Simulation summary

Task: estimate the r2SCAN result for the (110) surface of zinc-blende BP (space group F-43m) (19.2 Å film).
Answer: ionization energy 5.67 eV

Q: What does HISS give for the (100) surface of BiInSe3 (space group Pnma, #62) (9.8 Å film)?
A: The ionization energy is 6.77 eV.

Task: estimate the HSEsol+SOC result for the (010) surface of La3GaSi (space group P2_1/m, #11) (9.7 Å film).
Answer: calculated band gap 0.00 eV

Q: What does HSE06 give for the (110) surface of IrCo4Al5 (space group P4/mmm, #123) (4.1 Å film) (remark: doubtful: it includes the strain energy of another functional's geometry)?
A: The surface energy is 2.57 J/m2.

Q: What does HSE06 give for Ge_Al in MoAl (space group Fd-3m, #227) (1 in 16) (remark: doubtful: the average over energy may be far from the value at the Fermi level itself, and can even change the other way)?
A: The density of states within about 0.4 eV of the Fermi level is 0.249 states/eV per atom.

Q: What does HSEsol give for the (101) surface of VMo4GeSi2 (space group I4/mcm, #140) (6.5 Å film)?
A: The work function is 4.37 eV.

Task: estimate the r2SCAN result for a (010) film of Ca2PbSnO6 (about 12 Å thick (on the ordered crystal's own axes), with S for the outermost O).
Answer: electron affinity 5.57 eV

Q: What does r2SCAN+D3(BJ) give for Te_Sn in antiperovskite Ba3SnO (1 in 7)?
A: The substitution energy is -1.14 eV.

Task: estimate the MACE-MPA-0+D3(BJ) (machine-learned potential) result for the (100) surface of K2NaSbO4 (space group I-4, #82) (12.2 Å film).
Answer: surface energy 0.46 J/m2

Q: What does PBEsol give for a nanosheet of In3GaSe4?
A: The formation energy is -0.49 eV/atom.

Q: What does rev-vdW-DF2 give for In2Te2S3 (space group C2/m)?
A: The volume is 27.9 Å³/atom.

Task: estimate the HSE03 result for the (100) surface of Cs2VF4 (space group I4/mmm, #139) (8.5 Å film) (remark: not the ground state).
Answer: net magnetic moment 0.43 μB/atom